First-principles data

- MnSnSe4 (P2/m): r²SCAN+rVV10 rms displacement of Se along the a axis at 298 K 0.101 Å, RMS atomic displacement (Se, b axis, 298 K) 0.101 Å, square root of the c-axis mean-square displacement (MSD) of Se at 298 K 0.127 Å
- Ag2MgSnSe4 (I-4), free holes: r²SCAN with spin–orbit coupling (remark: The undoped crystal's own electrons and holes change the coefficient by 10 μV/K or more up to 10¹⁹ per cm³ at 900 K, and the second set's often at heavier doping and lower temperature too. Those values hang on the gap, and on giving electrons and holes the same relaxation time. r2SCAN usually makes a gap too narrow. HSE06 gives these bands a gap of 1.27 eV) maximum PF/τ at 300 K with a Seebeck coefficient of at least 100 μV/K in magnitude 8.0 ×10¹⁰ W/(m K² s)
- orthorhombic KCdF3, free holes: r²SCAN with spin–orbit coupling 600 K Seebeck coefficient when doped to 1e+18 carriers per cubic centimeter 774 μV K⁻¹, 600 K Seebeck coefficient when doped to 1e+19 carriers per cubic centimeter 575 μV K⁻¹, 600 K Seebeck coefficient when doped to 1e+20 carriers per cubic centimeter 377 μV K⁻¹, 600 K Seebeck coefficient when doped to 1e+21 carriers per cubic centimeter 179 μV K⁻¹
- CrON (C2/m), 300 K: r2SCAN frequency below which phonons contribute 50% of κ_L 152 1/cm, frequency below which phonons contribute 90% of κ_L 289 1/cm
- Sc2AsSe (P63/mmc): r2SCAN ħΩ_p 3.6 eV, Fermi velocity v_F (rms) 0.44 ×10⁶ m/s, logarithmic average phonon frequency ω_log 22 meV, λ-weighted rms phonon frequency √⟨ω²⟩ 25 meV, electron-phonon coupling constant λ times mean square phonon energy 170 meV², energy below which phonons contribute 50% of the EPC constant λ 25 meV
- CaHPO4 (P1): r2SCAN max. polar LO freq. 2930 1/cm
- pyrargyrite (Ag3SbS3), electron carriers: HSE06 with spin–orbit coupling 900 K Seebeck coefficient when doped to 1e+18 carriers per cubic centimeter -653 μV K⁻¹, 900 K Seebeck coefficient when doped to 1e+19 carriers per cubic centimeter -456 μV K⁻¹, 900 K Seebeck coefficient when doped to 1e+20 carriers per cubic centimeter -264 μV K⁻¹, 900 K Seebeck coefficient when doped to 1e+21 carriers per cubic centimeter -104 μV K⁻¹
- YNi2P2 (I4/mmm): r2SCAN formation energy from the elements -1.09 eV per atom
- ZrPtGe (Pnma): r²SCAN with spin–orbit coupling (remark: The undoped crystal's own electrons and holes change the coefficient by 10 μV/K or more up to 10²⁰ per cm³ at 300 K, up to 10²¹ at 600 K and up to 10²¹ at 900 K, and the second set's often at heavier doping and lower temperature too. Those values, of which some even have their sign reversed, hang on the overlap, and on giving electrons and holes the same relaxation time. HSE06 gives these bands no gap) intrinsic thermopower at 300 K -27 μV K⁻¹, intrinsic thermopower at 600 K -21 μV K⁻¹, intrinsic thermopower at 900 K -22 μV K⁻¹
- BaMg2Hf2O7 (I4/mmm), free holes: HSE06 with spin–orbit coupling 600 K Seebeck coefficient when doped to 1e+18 carriers per cubic centimeter 718 μV K⁻¹, 600 K Seebeck coefficient when doped to 1e+19 carriers per cubic centimeter 520 μV K⁻¹, 600 K Seebeck coefficient when doped to 1e+20 carriers per cubic centimeter 322 μV K⁻¹, 600 K Seebeck coefficient when doped to 1e+21 carriers per cubic centimeter 131 μV K⁻¹
- Na3SmBr6 (R-3), electron carriers: r²SCAN with spin–orbit coupling (remark: The electrons are so heavy that they may hop rather than move in bands, which the calculation assumes) 600 K Seebeck coefficient when doped to 1e+18 carriers per cubic centimeter -787 μV K⁻¹, 600 K Seebeck coefficient when doped to 1e+19 carriers per cubic centimeter -589 μV K⁻¹, 600 K Seebeck coefficient when doped to 1e+20 carriers per cubic centimeter -390 μV K⁻¹, 600 K Seebeck coefficient when doped to 1e+21 carriers per cubic centimeter -189 μV K⁻¹
- perovskite BiInO3 (Pna21), electron carriers: HSE06 with spin–orbit coupling 900 K Seebeck coefficient when doped to 1e+18 carriers per cubic centimeter -774 μV K⁻¹, 900 K Seebeck coefficient when doped to 1e+19 carriers per cubic centimeter -576 μV K⁻¹, 900 K Seebeck coefficient when doped to 1e+20 carriers per cubic centimeter -378 μV K⁻¹, 900 K Seebeck coefficient when doped to 1e+21 carriers per cubic centimeter -183 μV K⁻¹
- Dy3BeCrS7 (P63): r²SCAN and HSE06 ε_s 14.9
- Hg2TeO3 (Pma2): r²SCAN+rVV10 nearest-neighbour Te–O distance 1.86 Å, nearest-neighbour Hg–O distance 2.17 Å
- Sr2Mg2P3 (C2/m), free holes: HSE06 with spin–orbit coupling 600 K Seebeck coefficient when doped to 1e+18 carriers per cubic centimeter 588 μV K⁻¹, 600 K Seebeck coefficient when doped to 1e+19 carriers per cubic centimeter 390 μV K⁻¹, 600 K Seebeck coefficient when doped to 1e+20 carriers per cubic centimeter 198 μV K⁻¹, 600 K Seebeck coefficient when doped to 1e+21 carriers per cubic centimeter 28 μV K⁻¹
- SrMgF4 (Cmcm), free holes: HSE06 with spin–orbit coupling (remark: The holes are so heavy that they may hop rather than move in bands, which the calculation assumes) 300 K Seebeck coefficient when doped to 1e+18 carriers per cubic centimeter 810 μV K⁻¹, 300 K Seebeck coefficient when doped to 1e+19 carriers per cubic centimeter 612 μV K⁻¹, 300 K Seebeck coefficient when doped to 1e+20 carriers per cubic centimeter 413 μV K⁻¹, 300 K Seebeck coefficient when doped to 1e+21 carriers per cubic centimeter 215 μV K⁻¹